| formula | space group | case | observed | method | remark | result |
|---|---|---|---|---|---|---|
| NiAs-type chromium antimonide | P63/mmc | magnetic moments reversed on every other (0001) plane | CrSb (P63/mmc): ordered moment 2.7 μB (for Cr, 298 K, neutron diffraction) | GGA-PBE | - | largest on-site spin moment 2.931 μB |
| TeMoO6 | P4/n | at the lattice parameters of WMoO6 | - | GGA-PBE | doubtful | calculated band gap 0.45 eV |
| Pb2ZrSnO6 | R3m | - | - | r²SCAN | - | hole conductivity effective mass (directional harmonic mean) 0.896 m_0; energy relative to the P4mm phase -16.52 meV atom⁻¹ |
| Al3ScO6 | R3 | ε_biax = -1.5% in the (0001) plane | - | LDA | - | calculated direct band gap 5.345 eV |